compound	system	functional	remark	Fermi contact hyperfine coupling a$_{iso}$ of ¹⁷O [MHz]	anisotropic ¹⁷O hyperfine coupling constant b (A∥ = a + 2b) [MHz]	spin density integrated over the atom's Voronoi cell [electrons]
monoclinic HfO$_{2}$	Ti incorporated on the Hf sublattice complexed with Sr incorporated on the Hf sublattice ($\mathrm{Ti_{Hf}}$–$\mathrm{Sr_{Hf}}$), charge -1, spin 1/2, about C1 symmetry, nucleus: O with 3 Hf at 2.05 to 2.12 Å, 2.68 Å from the atom with the most spin	PBEsol on HSE06 geometries	this charge is never the stable one	-4.07	-5.69	0.035